Q: What does LDA give for KSrMg4 (space group F-43m)?
A: The volume is 30.0 Å³/atom.

Q: What does PBEsol give for TaMoW2 (space group Fm-3m, No. 225)?
A: The volume is 16.0 Å³/atom.